DFT results

MgPb4S4Se (C2/m), (100) surface, 11.8 Å film | r2SCAN meta-GGA | VBM depth below vacuum 4.5 eV
K5H4F (Immm), (100) surface, 3.9 Å film | DFT (PBEsol) | VBM depth below vacuum 3.5 eV
CuInTe2 (100) surface (#31), 4.4 Å thick film | DFT-LDA | VBM depth below vacuum 4.9 eV
Ca2ZnO3 (110) surface (#36), 11.2 Å thick film | r2SCAN meta-GGA (remark: doubtful: the cells may differ in a second way, such as a distortion that only some of them made, so their differences needn't come from the stated change) | VBM depth below vacuum 3.6 eV
SrAl2Te4 (100) surface (#97), 8.2 Å thick film | r2SCAN meta-GGA | VBM depth below vacuum 5.9 eV
ordered In0.5Ga0.5P (010) surface (#8), 8.0 Å thick film | r2SCAN meta-GGA | VBM depth below vacuum 5.5 eV
Lu2Te3 (001) surface (#70), 12.6 Å thick film | WC | VBM depth below vacuum 4.9 eV
SrLaCuTe3 (010) surface (#11), 8.7 Å thick film | vdW-DF-cx | VBM depth below vacuum 4.7 eV